With PBE, we obtain for the (100) face of Au3Bi (Pmmn) (t_film = 4.6 Å) a mean distance to the closest neighbouring atom of 2.821 angstrom, a slab thickness between the outermost nuclei of 2.675 angstrom and a shortest interatomic distance of 2.788 angstrom. With PBE, we obtain for a (110) film of CoFe (about 10 Å thick, with Hf for the outermost Fe) a mean distance to the closest neighbouring atom of 2.435 angstrom, a thickness between the outermost atoms of 8.865 angstrom and a nearest-neighbor distance between a substituted site and the rest of the film of 2.523 angstrom. Calculations on a sheet of HfSSe (P3m1) (3 layers thick) with PBE+D3(BJ) yield a mean distance to the closest neighbouring atom of 2.581 angstrom, a thickness between the outermost atoms of 14.91 angstrom and an average interlayer spacing of 5.939 angstrom. With PBE, we obtain for the (100) face of yttrium nickel borocarbide (YNi2B2C) (I4/mmm) (t_film = 5.3 Å) a mean distance to the closest neighbouring atom of 1.833 angstrom, a slab thickness between the outermost nuclei of 3.743 angstrom and a shortest interatomic distance of 1.450 angstrom.